Computed values

r2SCAN+rVV10 run on NF3 on an a-SiO2 surface with an OH density of 4.1 nm⁻², coverage 0.69 per nm², reacted: split into NOF (with O from the surface, unbound) and 2 × F (on Si), 2 F-N bonds opened (remark: this method missed its lab check; one small patch, and a learned potential made the glass; the surface is metastable, as it has a lower form; other products may be lower) finished: E_ads for reactive adsorption from the gas phase (negative if exothermic) = -4.55 eV
ωB97M-V//r2SCAN+rVV10 run on MoOCl4 adsorbed on silicon (100)-(2×1) terminated with one H per dimer atom, coverage 0.85 per nm², reacted: split into MoCl4 (on H) and O (on Si), 1 Mo-O bond opened (remark: not checked against measurements; other products may be lower) finished: E_ads for reactive adsorption from the gas phase (negative if exothermic) = -3.07 eV